Calculated properties

We ran DFT-r2SCAN on the (102) face of GaV2Nb (P4_2/mmc) and found that its work function is 4.21 eV.

We ran DFT-r2SCAN on Zn2Gd2O5 (Pna2_1) and found that its net moment is 0.00 μB/atom.

When Cu5C2S (P6_3mc) is calculated with DFT-r2SCAN, the density is 6.46 g/cm³, the energy above competing phases is 282 meV/atom, the cohesive energy is 4.51 eV/atom and the states at Fermi level is 0.24 per eV per atom.

When ThCeO4 (I4_1/amd) is calculated with DFT-r2SCAN, the net moment is 0.00 μB/atom.

We ran DFT-r2SCAN on TiCrC2 (P63/mmc) and found that its shear modulus is 191.5 GPa and its Young's modulus is 461 GPa.

When Sn2Al2CuP5 (P3m1) is calculated with r2SCAN+rVV10, the energy of formation is -0.26 eV/atom.

We ran DFT-HSE06 on Na21CaZr12O37N (Pm) and found that its energy of formation is -2.61 eV/atom.

We ran DFT-HSE06 on Ca2MnTc3O9 (Pnma) and found that its calculated band gap is 2.46 eV.

We ran r2SCAN+rVV10 on MnCl2 (manganous chloride) (Pnnm) and found that its volume is 21.6 Å³/atom.

We ran DFT-r2SCAN on Pt5Fe3 (Ibam) and found that its volume is 14.4 Å³/atom.

We ran PBEsol+DMFT at 600 K with a fixed double counting, paramagnetic on Al16CrTi15 (P4/mmm) (double counting: fixed, bands: pbesol, kelvin: 600) and found that its paramagnet's gap by DMFT is 0.0 eV, its mass enhancement by DMFT is 1.51, its electronic heat capacity coefficient γ by DMFT, per formula unit is 105.4 mJ/(mol K²), its lasting local moment by DMFT is 2.02 μB and its instantaneous local moment by DMFT is 2.8 μB.

When Zn2ScAlSe5 (R3m) is calculated with DFT-HSE06, the calculated band gap is 0.92 eV.

We ran DFT-r2SCAN on Mg3Sr4 (I4/mmm) and found that its volume is 40.1 Å³/atom.

When GaMn2Ta3N (Fd-3m) (double counting: following, bands: r2scan, kelvin: 600) is calculated with r2SCAN+DMFT at 600 K, paramagnetic, the paramagnet's gap by DMFT is 0.0 eV, the mass enhancement by DMFT is 1.48, the electronic heat capacity coefficient γ by DMFT, per formula unit is 21.2 mJ/(mol K²), the paramagnet's largest lasting local moment along one axis by DMFT is 0.62 μB and the largest instantaneous local moment along one axis by DMFT is 2.12 μB.

We ran G0W0@r2SCAN (with r2SCAN's spin-orbit coupling added) on Pb3Se2Cl2 (C2/m) and found that its calculated least direct gap by G0W0 with spin-orbit coupling is 1.64 eV and its calculated excess of the least direct gap over the band gap by G0W0 with spin-orbit coupling is 0.00 eV.

We ran DFT-r2SCAN on the (111) face of OsFeMn2 (P4/mmm) and found that its work function is 4.74 eV.

We ran DFT-r2SCAN on Co2Nb2BaAs4 (Imma) and found that its volume is 22.4 Å³/atom.

We ran DFT-r2SCAN on TaGa2Ge2 (Cmcm) and found that its density is 8.42 g/cm³, its energy above competing phases is 75 meV/atom, its cohesive energy is 4.36 eV/atom and its states at Fermi level is 0.24 per eV per atom.

When WAu2SiTe5 (R3m) is calculated with r2SCAN+rVV10, the net moment is 0.00 μB/atom.

We ran r2SCAN+rVV10 on Sn2Cr2S5 (C2/m) and found that its energy of formation is -0.76 eV/atom.

We ran r2SCAN+rVV10 on AlY3Sb4 (Pnma) and found that its energy of formation is -0.95 eV/atom.

When hexagonal InFeO3 (P6_3/mmc) is calculated with r2SCANh, the largest atomic moment is 3.82 μB, the magnetisation is 0.00 T and the lead of parallel spins over the best other order is -204 meV per magnetic atom.

When YMn3Cu2 (P6/mmm) is calculated with DFT-r2SCAN, the density is 6.35 g/cm³, the energy above competing phases is 62 meV/atom, the cohesive energy is 3.69 eV/atom and the states at Fermi level is 0.65 per eV per atom.

When Ag3GaSiO5 (P4/n) is calculated with DFT-r2SCAN, the calculated least direct gap is 0.73 eV.

We ran DFT-r2SCAN on Sr5V6O18 (Pc) and found that its energy of formation is -2.89 eV/atom.

We ran DFT-r2SCAN on GaFeIr2 (P4/mcc) and found that its density is 15.53 g/cm³, its energy above competing phases is 16 meV/atom, its cohesive energy is 5.77 eV/atom and its states at Fermi level is 0.34 per eV per atom.

When Al2PdBaO5 (Pmmn) is calculated with DFT-r2SCAN, the density is 4.48 g/cm³, the energy above competing phases is 140 meV/atom and the cohesive energy is 5.64 eV/atom.

When NiMnO3 (R3c) is calculated with r2SCAN+U, the largest atomic moment is 2.62 μB, the magnetisation is 0.25 T and the lead of parallel spins over the best other order is -33 meV per magnetic atom. Measurements on NiMnO3 (R-3) find an ordered moment of 2.2 μB (for Mn, neutron diffraction). Measurements on NiMnO3 (ilmenite, R-3) find a saturation magnetisation of 0.126 T (298 K).

We ran DFT-r2SCAN on Bi2SnAgRb (I-4m2) and found that its net moment is 0.00 μB/atom.

We ran DFT-r2SCAN on Ta2Zr5La3 (P2_1/m) and found that its energy of formation is 0.04 eV/atom.

When V12Cu3Ga4AlN4 (R3) is calculated with DFT-r2SCAN, the bulk modulus is 221 GPa.

When RuO3 (ruthenium(VI) oxide) (Cmc2_1) is calculated with r2SCAN+rVV10, the energy of formation is -0.83 eV/atom.